compound & symmetry & system & functional & remark & specific surface energy [J/m²] \\
\hline
Cr$_{5}$Co(100) surface & #65 & 5.9 Å thick layer & PBEsol & doubtful & 3.4 \\
Ta4Ga2N & Pbam & (100) surface, 10.8 Å film & PBEsol & - & 2.9 \\
Ga$_{3}$BN$_{2}$P$_{2}$(11$\bar{2}$0) surface & #156 & 5.0 Å thick layer & HSE06 & doubtful: it includes the strain energy of another functional's geometry & 0.7 \\
CoPtCu$_{4}$(10$\bar{1}$0) surface & #164 & 9.0 Å thick layer & HSE06 & doubtful: it includes the strain energy of another functional's geometry & 1.5 \\
Sc$_{5}$SnTe$_{5}$(100) surface & #12 & 12.2 Å thick layer & vdW-DF-C09 & doubtful: it includes the strain energy of another functional's geometry & 1.3 \\
La4HfAs5 & I4 & (100) surface, 14.1 Å film & PBEsol & - & 1.0 \\
GaBNP & P3m1 & (11-20) surface, 4.8 Å film & HSE06 & - & 1.2 \\
Th$_{2}$N$_{2}$S(11$\bar{2}$0) surface & #164 & 4.0 Å thick layer & PBEsol & - & 1.2 \\
Ni8ZnSi2 & Immm & (001) surface, 5.3 Å film & HSE06 & doubtful: it includes the strain energy of another functional's geometry & 1.7 \\
Co$_{2}$Pt(001) surface & #141 & 11.0 Å thick layer & PET-OMat-S (machine-learned potential) & - & 2.0 \\
Ag$_{7}$Cu(110) surface & #123 & 8.1 Å thick layer & r2SCAN & - & 1.1 \\
IrRhIn$_{2}$(110) surface & #225 & 4.5 Å thick layer & r2SCAN & - & 1.4 \\
ZrMnGe(010) surface & #62 & 3.7 Å thick layer & PET-OMat-S (machine-learned potential) & - & 1.9 \\
YHfCoAs$_{2}$(10$\bar{1}$0) surface & #186 & 10.4 Å thick layer & r2SCAN & - & 1.9 \\
La$_{4}$InTe$_{3}$(100) surface & #139 & 6.4 Å thick layer & MACE-MPA-0 (machine-learned potential) & - & 0.4 \\
AuAg$_{4}$In(11$\bar{2}$0) surface & #156 & 7.4 Å thick layer & PET-OMat-S (machine-learned potential) & - & 0.6 \\